| crystal | space group | functional | calculated lowest direct bandgap [eV] |
|---|---|---|---|
| Ge<sub>3</sub>Si | C2/m | HSEsol | 1.091 |
| Sr<sub>2</sub>AlVO<sub>6</sub> | Fm-3m | PBE0-1/3 | 4.160 |